Q: What does DFT-PBEsol give for the (010) monoclinic Tl2Te3 surface (space group C2/c, monoclinic) (12.9-Å-thick slab)?
A: The surface formation energy is 0.25 J/m^2.

Q: What does vdW-DF3-opt1 give for triclinic ReZrSe4 (space group P-1, triclinic)?
A: The N(E) within ~0.4 eV of EF is 0.490 states/eV per atom.

Task: estimate the DFT-PBEsol result for Ti incorporated on the Sc sublattice (13-fold site) in rhombohedral Sc3Ge2 (space group R-3, rhombohedral) (on 1 of 18 sublattice sites).
Answer: ΔE_sub 0.45 eV

Task: estimate the r2SCAN+SOC result for the (10-10) surface of CaZnGe (space group P-62m) (17.9 Å film).
Answer: work function φ 2.77 eV

Task: estimate the DFT-PBEsol result for calcite-type ScBO3 (space group R-3c).
Answer: maximum phonon frequency at Γ (simulation cell) 1220 1/cm

Task: estimate the DFT (r2SCAN) result for Te substituting for Se (site 1 of 2) in Y8C3NSe4 (space group R-3m) (1 in 8).
Answer: ΔE_sub 1.61 eV

Task: estimate the BEEF-vdW result for Li incorporated on the Cu sublattice in L12 ZnCu3 (on 1 of 24 sublattice sites).
Answer: N(E) within ~0.4 eV of EF 0.272 states/eV per atom

Task: estimate the optB86b-vdW result for Br substituting for S in Bi3Te2S (space group P-3m1) (1 in 6) (remark: doubtful: it includes the strain energy of another functional's geometry).
Answer: ΔE_sub -0.33 eV